Computed values

Q: What does DFT-r2SCAN give for Sn at the hcp Ru Σ7 (21$\bar{3}$0)[0001] symmetric tilt GB (on a Ru site at a distance of 2.3 Å from the grain boundary plane, 1 solute atom per 0.61 nm² of boundary) (remark: this method missed its lab check)?
A: The segregation energy from a substitutional site in bulk Ru (negative if bound) is -0.83 eV.